First-principles data

Within PBEsol ΔSCF on r2SCAN+rVV10 geometries, a surface Ta atom (bonded to 5 N and H, and to C of the adsorbate; 0.7 Å below the adsorbate-free surface's top heavy atom) beside intact adsorbed SiMe3(NHSiMe3) on uncovered, distorted (100) face of TaN in its cubic phase (coverage 0.65 per nm²) (remark: its lab check passed, but had no case like this; the thin slab distorts; the surface is metastable, as it has a lower form; the slab is probably too thin, so it may be 0.4 eV off; at best metastable, as a reacted form is lower) is found to have a Ta 4f7/2 core-level shift with respect to the substrate line of -0.18 eV.